First-principles data

Q: What does RS-DDH give for PbCl2-type CdF2 (keeping the CaF2 lattice)?
A: The calculated electronic band gap is 6.38 eV.
Measurements on unstrained CdF2 (Fm-3m) find a band gap of 8.0 eV (approximate).

Q: What does DFT (PBEsol) give for Cd2ZnS2Se [No. 156] (P = 3 GPa)?
A: The V/N is 22.8 A^3/atom.

Task: estimate the DFT (r2SCAN) result for SrZrSe3 [No. 62].
Answer: electron effective mass m* 0.55 m₀

Q: What does hybrid DFT (HSE06) give for W2MnTe4Se2 [P3m1] (remark: not the ground state)?
A: The net spin moment is 0.33 μB/atom.

Q: What does vdW-DF give for Ag2ZnS2 [No. 14]?
A: The V/N is 21.4 A^3/atom.

Task: estimate the TPSS result for Na2Sc2As2O [No. 139].
Answer: mean density of states in a window of roughly ±0.2 eV centred on EF 0.095 states/eV per atom

Q: What does DFT (LDA) give for BaIrIn2 [No. 63] (P = 1 GPa)?
A: The calculated electronic band gap is 0.00 eV.

Q: What does DFT (PBEsol) give for Cs3K2AuAs2 [No. 166]?
A: The V/N is 35.2 A^3/atom.